Computed values

compound & symmetry & system & functional & remark & result \\
\hline
La3PdNi2 & P4/mmm & - & DFT (r2SCAN) & - & compression modulus 70 GPa \\
Sr2Ti2Sb2OF2 & I4/mmm & +1% biaxial strain in the (001) plane & SevenNet-0 (machine-learned potential) & - & average volume per atom 20.1 A^3/atom \\
CS2 & P4_2/mnm & - & r2SCAN+D4 & - & average volume per atom 27.1 A^3/atom \\
Sc2MnCuCd4 & Amm2 & - & PBEsol+DMFT & - & largest persistent d-electron local moment in the paramagnet 3.213 μ_B; largest instantaneous d-shell magnetic moment 3.403 μ_B \\
Ni3Ag2CuSn2 & Pm & - & DFT (r2SCAN) & - & density of states N(E) averaged over approximately E_F ± 0.2 eV 0.497 states/eV per atom \\
Ag2C2N2TeSe & P3m1 & - & hybrid DFT (HSE06) & - & calculated direct band gap 2.248 eV \\
MgZnNa4Si2Se8 & Amm2 & at 1 GPa & DFT-PBEsol & - & electron effective mass m* 0.21 m0 \\
VSn2Se6 & C2/m & +1% uniaxial strain along [010] & rev-vdW-DF2 & - & calculated band gap 0.00 eV \\
MgTl2HfTe4 & P4/nbm & - & vdW-DF2 & - & calculated band gap 0.94 eV \\
B6P5As & Cm & +3.38% shear strain between [001] and [010] & DFT (r2SCAN) & - & avg. NN distance r_NN 1.957 Å; shortest B nearest-neighbour distance 1.936 Å; maximum first-shell B–neighbour separation r_max 2.055 Å \\
Ca2Hf2Ni11Pd & I4/mmm & - & DFT (LDA) & - & net spin moment 0.09 μB/atom \\
SbAs3Se6 & P2_1/m & - & r2SCAN+D3(BJ) & - & calculated band gap 0.63 eV \\
Fe2Pt3Pd2 & C2/m & spins up-up-down & AM05 & - & net spin moment 0.30 μB/atom \\
SrLaRu2Ge2 & P4mm & - & MACE-MPA-0 (machine-learned potential) & - & lowest ω_opt(Γ) (< 0 if imaginary) 84.59 1/cm \\
Mg2TiSiN4 & Pmn2_1 & +1.5% biaxial strain in the (001) plane & hybrid DFT (HSE06) & - & average volume per atom 11.6 A^3/atom \\
HfZr2Si2 & P3m1 & - & BLYP & doubtful: it includes the strain energy of another functional's geometry & enthalpy of formation -0.19 eV per atom \\
PtVGeSi & P4mm & on the lattice of PtNiGeSi & r2SCAN+rVV10 & - & density of states N(E) averaged over approximately E_F ± 0.2 eV 0.644 states/eV per atom; average v_F 3.006 10⁵ m/s \\
Cd2HfTiO6 & R3 & - & hybrid DFT (HSE06) & - & electron effective mass m* 0.74 m0 \\
Ta2NbGe3C6 & P3m1 & - & hybrid DFT (HSE06) & - & average volume per atom 13.1 A^3/atom \\
Hg3S2Se & P63mc & +2% biaxial strain in the (0001) plane & DFT-PBEsol & - & strain energy 5.800 meV/atom; mean in-plane stress σ_∥ (positive = tensile) 1.762 GPa \\
Mg2Hg2S3Se & R3m & - & DFT-PBEsol & - & reciprocal of the direction-averaged inverse hole effective mass 0.179 m0; G_VRH 16.12 GPa; VRH-averaged elastic modulus E 44.14 GPa; elastic tensor component C11 84.71 GPa; elastic tensor component C12 46.48 GPa \\
In3Al3Se2Te4 & Cm & -1% biaxial strain in the (001) plane & r2SCAN+D3(BJ) & - & strain energy 1.181 meV/atom; mean in-plane stress σ_∥ (positive = tensile) -0.583 GPa \\
Co3Pt2 & P-3m1 & - & BEEF-vdW & doubtful: it includes the strain energy of another functional's geometry & enthalpy of formation 0.09 eV per atom \\
Na6CdSn2 & C2/m & - & DFT (r2SCAN) & - & mean distance between the cadmium site and the 2 closest atoms 2.741 Å \\
W2RuCo & P4/mmm & - & DFT-PBEsol & - & elastic tensor component C13 236.9 GPa; elastic tensor component C33 474.9 GPa; elastic tensor component C44 178.3 GPa; Hill-averaged Poisson ratio 0.311 \\
Mo6SnPb & Pm-3 & - & DFT (r2SCAN) & - & average volume per atom 16.9 A^3/atom \\
AgAuCdSiS4 & I-4 & - & BLYP & - & average volume per atom 24.5 A^3/atom \\
Cr3Co4Sn2 & P-3m1 & - & DFT-PBEsol & not the ground state & crystallographic density D_x 9.123 g/cc; avg. NN distance r_NN 2.486 Å; lattice parameter along the a axis 4.128 Å; lattice parameter c 7.761 Å; mean distance between the chromium site and the 14 closest atoms 2.710 Å \\
VMnFeMg & F-43m & - & DFT-PBEsol & doubtful & net spin moment 0.49 μB/atom \\
Ta5NbSi4 & P4/m & - & WC & - & density of states N(E) averaged over approximately E_F ± 0.2 eV 0.599 states/eV per atom \\
RbK4CuSb2 & R-3m & - & DFT-PBEsol & - & lowest ω_opt(Γ) (< 0 if imaginary) 38.29 1/cm \\
C13H9BrN2O2S & P2_1/c & - & r2SCAN+D3(BJ)-ATM & doubtful & reciprocal of the direction-averaged inverse hole effective mass 6.099 m0 \\